DFT results

r2SCAN+D3 gives CdI2-type silicon disulfide (orbitals: S Si) a S p contribution to the monolayer conduction band minimum of 39 %, a Si s-orbital character of the CBM in the freestanding monolayer of 43 % and a Si p contribution to the monolayer conduction band minimum of 0.00 %.